adsorbed SiH4 on fluorinated bixbyite-phase Y2O3(111) with a bridging F density of 3.1 nm⁻², adsorbed as the whole molecule, 0.52 per square nanometre
functional: r2SCAN+rVV10
shortest H-Y bond length between adsorbate and surface: 2.35 Å
shortest Si-O bond length between adsorbate and surface: 1.80 Å
largest change in Si–H bond distance upon adsorption: 0.064 Å